DFT results

## *CH₂CHCHCH₂O → *CH₂CHCHCH₂ + *O over Rh(211)
rev-vdW-DF2 results
remark: not checked against measurements
energy of reaction with all species adsorbed separately: -0.79 eV